r2SCAN predicts that Ga4Al3P7 (space group No. 119) has an energy of formation of -0.62 eV per atom. r2SCAN+rVV10 predicts that Ge2SnClF7 (space group Cm) has an energy of formation of -2.24 eV per atom. rev-vdW-DF2 predicts that a 2D form of ordered Hf0.6Zr0.4SSe (space group No. 8) (1L nanosheet) has an energy of formation of -1.46 eV per atom. HSE06 predicts that La6SeSO6 (space group No. 146) has an energy of formation of -3.23 eV per atom. r2SCAN gives K2Cd2STe2 (space group No. 12) an energy of formation of -0.97 eV per atom. LDA gives Na2TiTeO6 (space group No. 148) (remark: doubtful: it includes the strain energy of another functional's geometry) an energy of formation of -2.28 eV per atom. WC gives MnNi4Si4Ge2 (space group No. 5) (remark: doubtful: it includes the strain energy of another functional's geometry) an energy of formation of -0.20 eV per atom. TM gives MnPt3 (space group No. 194) (remark: doubtful: it includes the strain energy of another functional's geometry) an energy of formation of -0.29 eV per atom.